Simulation summary

[HSE06 on r2SCAN geometries] amorphous 1:3:6 indium-gallium-zinc oxide, Zn atom (bonded to 3 O; 2.74 Å from the defect) at an O vacancy (charge 0; the missing O was bonded to 4 Zn; nearest metals Zn at 1.6 Å, Zn at 1.7 Å, Zn at 1.8 Å, Zn at 1.9 Å and Zn at 2.7 Å) (remark: such values missed their lab check; a learned potential made the glass): ⁶⁷Zn quadrupolar coupling constant C_Q = 46.3 MHz
[transition-state theory on optB88-vdW//r2SCAN+rVV10] clean Cu(111), reaction Hf(NMe2)4 → Hf(NMe2)3* + NMe2* (Hf(NMe2)4 = tetrakis(dimethylamido)hafnium) at a full inhibitor layer of hexafluoroacetylacetone (enol) (bound by Hhfac → C5HO2F6* + ½ H2; 2.7 per nm²), less one molecule per cell,, 1.48 nm² surface unit cell, gas-phase pressure of 10 Pa (remark: not checked against measurements; the inhibitors move aside, over an unknown barrier; with estimated vibrations): log10 of the rate constant from the adsorbed state in s⁻¹ at 250 °C = -7.9
[HSE06 on r2SCAN+rVV10 geometries] an SnS-type monolayer of SnTe, at -2% strain along the zigzag axis with the other axis held, relaxed from a polar start (remark: not checked against measurements): in-plane component of the 2D polarization = 212 pC/m, mean effective charge of a metal cation over its polar off-centre shift = 6.9 e
[HSE06-D3(BJ)//r2SCAN+rVV10] F-covered monoclinic HfO₂(-111), 18.3 F atoms/nm², reaction Hf* + 4 F* + 3 NH3(g) → Hf vacancy + HfF(NH2)3(g) + 3 HF(g) at a top Hf atom (originally bonded to already come out onto the surface, 6.3 Å from its site, and has 6 F), on a reconstructed surface, cell area 1.31 nm² (remark: r2SCAN+rVV10 missed its lab check on which materials etch; the surface has many rebuilt forms, and lower ones may exist; the surface is metastable, as it has a lower form): overall reaction energy per removed atom = 6.09 eV
[PBE0-D3(BJ)] gaseous AlCl2(hfac), hfac: hexafluoroacetylacetonato: interatomic distance between the central aluminum atom and the chlorine atom of the ligand = 2.084 Å, interatomic distance between the central aluminum atom and the oxygen atom of the ligand = 1.824 Å, intrinsic atomic orbital (IAO) charge of the central Al atom = 1.17 e, central-atom Al charge from Bader charge analysis = 2.49 e
[PBE0-D3(BJ)//ωB97X-D3(BJ)] gas-phase negative ion formation via e⁻ + MnI(CO)₄ → Mn(CO)₄ + I⁻ (remark: not checked against measurements; a ground state's spin is unsure): thermodynamic threshold (T = 0 K) = -0.25 eV
[r2SCAN on r2SCAN+rVV10 geometries] gaseous tris(acetylacetonato)rhodium (Rh(acac)3), C atom (bonded to H and 2 C; one of 3 alike), free gas-phase molecule: C Bader charge (ground state) = 0.04 e, C Bader charge (core-hole state, incl. hole charge) = -1.26 e
[ωB97X-D3(BJ)] gaseous SiHCl(OSiH3)2: permanent electric dipole moment (μ) = 0.75 D
[LAK on r2SCAN geometries] non-crystalline In-Zn oxide of metal composition In:Zn = 1:1, In atom (bonded to 6 O; 3.58 Å from the defect) at interstitial H (charge -1; as H on metal; nearest metals In at 1.8 Å, Zn at 2.3 Å, Zn at 2.6 Å, Zn at 2.7 Å and In at 3.2 Å) (remark: such values missed their lab check, which had only other elements; a learned potential made the glass; usually not the lowest form at this charge): ¹¹⁵In C_Q = 118 MHz
[r2SCAN+rVV10] clean Mo(110), C atom (bonded to H, 2 C and Co, and to Mo of the surface) of intact adsorbed CoCp2, coverage 0.89 × 10¹⁴ cm⁻² (remark: partly dissociated, with a bond stretched by over 18%): r(C-H) = 1.13 Å, length of the shortest carbon–carbon bond = 1.43 Å, d_max(C–C) = 1.50 Å, r(C-Co) = 2.15 Å, interatomic distance of the C-Mo bond (adsorbate to substrate) = 2.26 Å, height relative to the topmost heavy atom of the surface before adsorption = 2.3 Å
[B2GP-PLYP-D3(BJ)//ωB97X-D3(BJ)] gas-phase negative ion formation via e⁻ + SiFCl₂ → SiCl₂ + F⁻ (remark: not checked against measurements): thermodynamic threshold (T = 0 K) = 1.29 eV
[DFT-r2SCAN] low-density amorphous structure of InGaZnO₄ at 4.75 grams per cubic centimetre, O atom (bonded to 1 In, 1 Ga and 1 Zn; 3.20 Å from the defect) at interstitial H (charge -1; as H on metal; nearest metals In at 1.9 Å, In at 1.9 Å, Ga at 3.2 Å, Ga at 3.2 Å and Zn at 3.3 Å) (remark: not checked against measurements; a learned potential made the glass; usually not the lowest form at this charge; includes a lasting rearrangement of the glass; without the cell's charged background, about 0.2 eV higher per unit of positive charge; with the core hole its sign may differ): initial-state O 1s core-level binding energy shift relative to the O average in the defect-free film = -0.22 eV, initial-state O 1s core-level shift (CLS) from the same atom's binding energy in the pristine structure = -0.20 eV
[rev-vdW-DF2] CH₂NH(a) → CH₂(a) + NH(a) on the rhodium (111) surface (remark: this method missed its lab check): activation energy from the adsorbed reactant = 1.34 eV, transition-state energy referenced to the vapor-phase reactant = -0.37 eV
[r2SCAN with spin–orbit coupling] Pt3Tl2 (P63/mmc), r2SCAN structure: Sharvin conductance per unit area through the (0001) plane = 0.0632 ×10¹⁵ S/m², Sharvin conductance per unit area through the (10-10) plane = 0.0676 ×10¹⁵ S/m², Sharvin conductance per unit area through the (11-20) plane = 0.0694 ×10¹⁵ S/m², Sharvin conductance per unit area through the (10-11) plane = 0.0731 ×10¹⁵ S/m²
[RPBE on rescaled r2SCAN geometries] nickel disilicide (Fm-3m), isolated 0.72 nm thick (100) slab, 5 atomic layers, symmetric Si termination (remark: not checked against measurements): energy per atom relative to the bulk crystal at 0 K (excess atoms referenced to diamond-structure Si) = 0.320 eV atom⁻¹, 0 K surface excess energy per nominal area with a diamond-cubic silicon reservoir for off-stoichiometric atoms = 1.37 J m-2
[PBE0-D3(BJ)//ωB97X-D3(BJ)] gaseous SiH2ClBr, name: bromochlorosilane (remark: not checked against measurements): electron affinity (adiabatic) = 0.62 eV, vertical electron detachment energy of the anion = 2.63 eV